DFT results

[rev-vdW-DF2//r2SCAN+rVV10] amorphous SiO2 surface bearing 4.1 OH groups per nm², reaction O-H* + MoCl5 → O-MoCl4* + HCl at a full inhibitor layer of ethanol (bound by EtOH + OH* → C2H5O* + H2O; 3.4 per nm²), 1.45 nm² supercell (remark: not checked against measurements; one patch of a glass that a learned potential made; the slab has a lower form): transition-state energy (relative to the separated reactants) = 1.27 eV, activation barrier (from the adsorbed state) = 1.82 eV, shift of the transition-state energy by the inhibitor (inhibited less uninhibited surface, each at its best site) = 1.57 eV